Simulation summary

compound	case	theory	remark	result
polar orthorhombic (Pca21) Hf0.5Zr0.5O2 with Y on 6.25% of the cation sites and compensating vacancies on 1.56% of the O sites	clamped to the polar phase's (111) plane at +2% biaxial strain, in its own lowest orientation, one quasi-random Hf15Zr15Y2O63 cell	r2SCAN+rVV10	-	effective coordination of O atoms 3.3; d_mean(O), bond length 2.150 Å
tetragonal polymorph of HfO2 (P42/nmc) with 6.25% of its cation sites taken by La and 3.12% by W	stress-free, one quasi-random Hf29La2WO64 cell	GGA-PBEsol	the same calculation in r2SCAN+rVV10 missed its lab check; the tetragonal cell is distorted, and is tetragonal only on average	energy relative to the polar orthorhombic Pca2_1 phase 35.2 meV per formula unit
gaseous (CF3)2CHOH	name: hexafluoroisopropanol	r2SCAN-D4//ωB97X-D3(BJ)	-	ionization energy (adiabatic) 10.92 eV
N vacancy with added H near the interface of pseudomorphic Al0.25Ga0.75N on GaN(0001)	1.6 Å into the GaN from interface 1, the Ga face, (0001), of GaN against Al0.25Ga0.75N	r²SCAN	one site in one model; its depth differs with its charge; not checked against measurements	E_b(H) at constant q = +1 (vs. free H atom, E_b > 0 means bound) 1.38 eV